Simulation summary

Within DFT-r2SCAN, a freestanding 1.01-nm-diameter nanowire oriented along the [0001] direction of niobium disilicide in P6<sub>2</sub>22, #180 (36 atoms per unit cell, composition Nb<sub>12</sub>Si<sub>24</sub>) (remark: this method missed its lab check on elements' work functions; partly reconstructed from the ideal cut; magnetic here, unlike the bulk, perhaps spuriously) is found to have a Φ of 4.15 eV.
a zero-bias MIM junction of FE ZrO<sub>2</sub>(001) (Pca2_1) with Mo(110) on both sides (8 cation planes thick, bcc Mo strained to fit the film, abrupt single-domain model, polarization counted from cubic fluorite, with 1 O added for each outermost cation at its top interface, polarized away from the top interface, planes counted from the interface that the polarization points away from) was studied in r2SCAN+rVV10 (remark: not checked against measurements), where its local density of states at the Fermi energy in cation plane 1 equals 0.026 per eV per cation, its local density of states at the Fermi energy in cation plane 2 equals 0.0015 per eV per cation, its local density of states at the Fermi energy in cation plane 3 equals 0.00011 per eV per cation, its local density of states at the Fermi energy in cation plane 4 equals 1.1e-05 per eV per cation, its local density of states at the Fermi energy in cation plane 5 equals 4.5e-05 per eV per cation and its local density of states at the Fermi energy in cation plane 6 equals 0.00064 per eV per cation.
Within transition-state theory on r2SCAN+rVV10, the reaction Mg-O + NH3 → Mg-NH2 + H-O of one molecule with one Mg-O bond in amorphous CaMgSi2O6 (at one 1.99 Å bond picked as typical, with the attacked Mg bonded to 5 O, and the leaving O to 1 Si, 1 Mg and 1 Ca at angles of 101° and 114° to the bond) (remark: not checked against measurements; a learned potential made the glass; other bonds change too; may be several orders of magnitude too high; the search is unsure in glasses with a metal; includes the molecule's move from another atom, where it may react more easily; the product is barely a minimum; no tunnelling or back reaction) is found to have a lg k at 25 °C (rate constant k in s⁻¹, reactant molecule already beside the bond) of -19.9.
Within CCSD(T)//ωB97X-D3(BJ), the gas-phase dissociation SbH2(OSiMe3) → SbH(OSiMe3) + H (remark: not checked against measurements) is found to have an energy required to break the bond at T = 0 K of 2.71 eV.
the aqueous cleavage of the Si-O bond of Si(OH)3-OH by HF2⁻ (2 further explicit waters, etchant at 1 mol/L, associative path) was studied in ωB97M-V/C-PCM//B3LYP-D4 (remark: this method missed its lab check), where its Gibbs free energy of activation ΔG‡ at 25 °C for the greatest climb from the reactants or any previously reached minimum equals 43.2 kJ/mol and its base-10 logarithm of the per-bond Eyring rate in s⁻¹ at 25 °C and an etchant concentration of 1 mol L⁻¹ equals 5.2.
A Ga atom (bonded to 4 O; 3.17 Å from the defect) at an O vacancy with two H 3.4 and 5.8 Å away (charge +2; as one H on metal and a hydroxyl; the missing O was bonded to 2 Ga and 1 Zn; the metals nearest to the vacant site are Ga at 1.7 Å, Ga at 2.0 Å, Zn at 2.2 Å, Ga at 3.3 Å and Zn at 3.4 Å) in amorphous gallium zinc oxide with an atomic Ga:Zn ratio of 2:1 was studied in DFT-r2SCAN (remark: not checked against measurements; a learned potential made the glass; includes a lasting rearrangement of the glass; without the cell's charged background, about 0.2 eV higher per unit of positive charge; with the core hole its sign may differ), where its Ga 1s binding energy shift in the initial-state approximation, relative to the Ga mean in the pristine film equals 0.03 eV and its initial-state Ga 1s core-level binding energy shift relative to the same atom in the defect-free structure equals 0.06 eV.
Within ωB97M-V/C-PCM//B3LYP-D4, the splitting of the silicon model compound SiH(SiH<sub>3</sub>)<sub>2</sub>-SiH<sub>3</sub> at the Si-Si bond by the HF<sub>2</sub>⁻ anion in water (cluster-continuum, 1 added explicit waters, etchant at 1 M, addition–elimination via an adduct) (remark: this method missed its lab check; the change with temperature is unreliable; rough, as its top isn't a saddle; with so few waters the barrier may be far off) is found to have a base-10 logarithm of the per-bond Eyring rate in s⁻¹ at 80 °C and an etchant concentration of 1 mol L⁻¹ of -5.3.
Within DFT-PBEsol, the band of the O-H stretch of hydrogen-bonded OH bonded to two Al (one mode per cell) at the reacting site after the step O-H* + RuCp2 → O-Ru(C5H5)* + CpH on hydroxylated α-Al<sub>2</sub>O<sub>3</sub>(0001) surface with 15.3 bridging OH groups per nm² (simulation cell of 1.4 nm²) (remark: the product may have lower forms) is found to have a mean bond length ⟨r⟩ of the stretching bonds of 0.977 Å.